Task: estimate the BEEF-vdW on rev-vdW-DF2 geometries result for an ordered monolayer of the carboxylic acid C12H24O3 (R-COOH → RCOO* + ½ H2, R = 11-hydroxyundecyl) on adsorbate-free Co(0001) surface (5.44 molecules per nm², 2 per cell) (remark: not checked against measurements; uncertain by about 0.2 μB).
Answer: change in spin moment of the ferromagnetic slab upon adsorption 0.0 μB per molecule

Q: What does r2SCAN+rVV10 on rev-vdW-DF2 geometries give for an ordered monolayer of the phosphonic acid C8H19O3P (R-PO(OH)2 → RPO3H* + ½ H2, R = octyl) on adsorbate-free Ni(111) surface (3.85 molecules per nm², 1 per cell) (remark: not checked against measurements; uncertain by about 0.2 μB)?
A: The change in spin moment of the ferromagnetic slab upon adsorption is 0.2 μB per molecule.